CH4 on the InP(100) 2×2 reconstruction, P-dimer terminated, one H per dimer, molecular adsorption, coverage 0.72 nm⁻²
functional: RPBE-D3//r2SCAN+rVV10
remark: not checked against measurements
E_slab+ads − E_slab − E_ads,free: -0.20 eV

As2Se3 with an amorphous structure, reaction Se-Se + HF → Se-F + H-Se of one molecule with one Se-Se bond, search over bonds of this kind, lowest result
functional: rev-vdW-DF2 on r2SCAN+rVV10 geometries
remark: the same calculation in r2SCAN+rVV10 missed its lab check on reaction energies; a learned potential made the glass; the attacked bond doesn't fully break
overall reaction energy from the free gas molecule and guest-free glass to the product (negative if downhill): 0.86 eV

cubic diamond (C), Mg–vacancy pair (Vac(C)–Mg(C)), charge -3, spin 1/2, about Ci symmetry, nucleus: C with 4 C at 1.53 to 1.55 Å, 2.43 Å from the atom with the most spin, mean of 2 alike
functional: PBEsol on HSE06 geometries
remark: not a gapped ground state in this method
carbon-13 contact hyperfine coupling: 9.06 MHz
¹³C anisotropic hyperfine parameter b (A∥ = a + 2b): 1.32 MHz
net spin within the atom's Voronoi cell: 0.010 electrons

wurtzite Al0.67Sc0.33N (0001) film on a Pt(111) bottom contact and under an Au(111) top contact, electrodes shorted, 8 cation planes thick, ordered alloy with zigzag chains of the rarer cation, fcc Pt and fcc Au strained to fit the film, abrupt single-domain model
functional: PBEsol on r2SCAN+rVV10 geometries
remark: not checked against measurements; such voltages were far off in lab checks, mostly with the wrong sign
built-in potential at zero displacement field (top minus bottom electron barrier): -0.05 V